Computed values

Q: What does MS2 give for a neutral missing W atom in WNbS2Se2 (No. 156) (relative to the pure elements, supercell of 24 atoms) (remark: doubtful: it includes the strain energy of another functional's geometry)?
A: The formation energy E_f is 5.33 eV.

Task: estimate the DFT-PBEsol result for a neutral missing Ge atom (next to 1 Ge and 3 Si) in SiGe (No. 1) (in the germanium-rich limit, using a cell of 36 atoms) (remark: doubtful).
Answer: formation energy E_f 2.87 eV

Q: What does RPBE give for a neutral Sc-on-Ga antisite (site 1 of 2) in Sc3InGa2N6 (Cm) (24-atom cell, from the pure elements) (remark: doubtful: it includes the strain energy of another functional's geometry)?
A: The formation energy E_f is -3.70 eV.

Q: What does DFT-PBE give for neutral antisite S on the Re sublattice in Re3MoS4Te4 (No. 160) (relative to the pure elements, supercell of 48 atoms) (remark: doubtful: it includes the strain energy of another functional's geometry)?
A: The formation energy E_f is 3.14 eV.

Q: What does SevenNet-l3i5 (machine-learned potential) give for a neutral missing S atom in Pt2SSe3 (No. 156) (relative to the pure elements, supercell of 24 atoms) (remark: doubtful: it includes the strain energy of another functional's geometry)?
A: The formation energy E_f is 0.78 eV.

Q: What does DFT (LDA) give for a neutral Ge self-interstitial in GeSb2SeTe3 (No. 160) (relative to the pure elements, supercell of 28 atoms) (remark: doubtful: it includes the strain energy of another functional's geometry)?
A: The formation energy E_f is 1.36 eV.

Q: What does MACE-MPA-0 (machine-learned potential) give for a neutral missing S atom (site 1 of 3) in WNbS3Se (No. 156) (relative to the pure elements, supercell of 24 atoms) (remark: doubtful: it includes the strain energy of another functional's geometry)?
A: The formation energy E_f is 3.10 eV.

Task: estimate the DFT-r2SCAN result for neutral antisite Ti on the Zr sublattice in TiZrN2O (No. 9) (relative to the pure elements, supercell of 30 atoms) (remark: doubtful: it includes the strain energy of another functional's geometry).
Answer: formation energy E_f 1.14 eV

Task: estimate the PET-OMAD-S (machine-learned potential) result for a neutral Ge-on-Ta antisite in A15 Ta3Ge (Pm-3n) (32-atom cell, Ta-rich).
Answer: formation energy E_f 1.34 eV

Q: What does PET-OMAD-S+D3(BJ) (machine-learned potential) give for neutral antisite S on the Se sublattice (site 1 of 3) in Sb4SSe3Te2 (No. 1) (relative to the pure elements, supercell of 30 atoms)?
A: The formation energy E_f is -0.13 eV.

Q: What does SevenNet-l3i5 (machine-learned potential) give for a neutral Cu interstitial in β-MgCl2 (No. 164) (in the chlorine-rich limit, using a cell of 27 atoms) (remark: doubtful: it includes the strain energy of another functional's geometry)?
A: The formation energy E_f is 2.35 eV.

Q: What does DFT (LDA) give for a neutral missing Ti atom in B27 TiSi (in the titanium-rich limit, using a cell of 32 atoms) (remark: doubtful: it includes the strain energy of another functional's geometry)?
A: The formation energy E_f is 3.62 eV.

Q: What does DFT-PBE give for neutral antisite Ga on the Ta sublattice in TaGaC2 (No. 160) (relative to the pure elements, supercell of 28 atoms)?
A: The formation energy E_f is 3.31 eV.

Q: What does DFT-PBE give for a neutral O vacancy in NiO (R-3m) (28-atom cell, O-rich) (remark: doubtful)?
A: The formation energy E_f is 2.45 eV.

Task: estimate the DFT-PBE result for a neutral vacancy in α-Sn (No. 227) (relative to the pure elements, supercell of 32 atoms) (remark: doubtful: it includes the strain energy of another functional's geometry).
Answer: formation energy E_f 1.46 eV
Experiment gives Sn (I41/amd) a vacancy formation energy of 11.8 kcal/mol.

Task: estimate the DFT (LDA) result for a neutral missing C atom (site 2 of 2) in AlTi6SiC4 (No. 187) (relative to the pure elements, supercell of 48 atoms) (remark: doubtful: it includes the strain energy of another functional's geometry).
Answer: formation energy E_f 2.52 eV